Calculated properties

DFT-PBEsol run on LaCu3P2 in C2/m finished: bulk modulus B = 100 GPa
MACE-MPA-0 (machine-learned potential) run on VWAl in P3m1 finished: bulk modulus B = 218 GPa
rVV10 run on I6 Li2 Pd1 in P-31m finished: bulk modulus B = 16 GPa
DFT-PBEsol run on Bi3 Cu1 O6 in P2/m finished: bulk modulus B = 96 GPa
vdW-DF2 run on Br3 Ca3 P1 in Pm-3m finished: bulk modulus B = 36 GPa
DFT-PBEsol run on Ir2 Sc3 Sn1 in P4/mmm finished: bulk modulus B = 115 GPa
DFT (LDA) run on F9 Ga1 Sc2 in P-3m1 finished: bulk modulus B = 118 GPa
DFT-r2SCAN run on Al2Ga4P5As in P1 finished: bulk modulus B = 86 GPa
SevenNet-0 (machine-learned potential) run on ordered CoPTe0.25Se0.75 in Pc finished: bulk modulus B = 116 GPa
PET-OMat-S (machine-learned potential) run on Ni1 Pt3 Rh1 W1 in Cmcm finished: bulk modulus B = 244 GPa
DFT-PBEsol run on ordered Mg2Hf0.75Zr0.25Pb in I4/mmm finished: bulk modulus B = 68 GPa
DFT (LDA) run on As1 Li2 Se4 Tl1 in I-42m finished: bulk modulus B = 33 GPa